chalcopyrite copper gallium diselenide(110) slab, film thickness 4.0 Å by r²SCAN -> mean distance to the nearest neighbour 2.341 Å, distance between the film's outermost nuclei 2.842 Å, shortest distance between two atoms 2.325 Å
HfPdGe (P31m), Ga substituting for Ge (next to 6 Hf and 3 Pd), 1 in 9 by PBEsol -> substitution energy 0.54 eV
Rb3KAg2Sb2 (Pm) by HSE06 -> computed widest gap near the Fermi level 1.690 eV, computed gap between filled and empty levels 1.690 eV
AlCa<sub>2</sub>Si(010) slab (Amm2, no. 38), film thickness 15.5 Å by PBEsol -> work function 3.37 eV